r2SCAN+rVV10 run on single Pt adatom on a pseudomorphic Pt overlayer one atomic layer thick on W(110) (remark: the added element's arrangement is assumed) finished: nearest-neighbor Pt distance at the saddle point of the minimum-barrier hop = 2.53 angstrom, adatom height at the transition state of the easiest hop, relative to the clean surface's outermost atom = 2.10 angstrom, atoms-in-molecules (AIM) charge at the saddle point of the minimum-barrier hop = -0.27 e, Hirshfeld spin moment (absolute value) of the diffusing adatom at the top of the lowest hopping barrier = 0.00 μB
r2SCAN+rVV10 run on Co/Pt(111) (single adatom) finished: minimum adatom–Pt distance in the ground-state adsorption geometry = 2.42 angstrom, adatom height at the lowest-energy site, relative to the outermost atom of the clean surface = 1.76 angstrom, Bader charge at the lowest-energy site = 0.61 e, magnitude of the Hirshfeld atomic spin population N↑ − N↓ of the adatom at the minimum-energy site = 2.37 μB, hcp-hollow energy minus fcc-hollow energy = 0.004 eV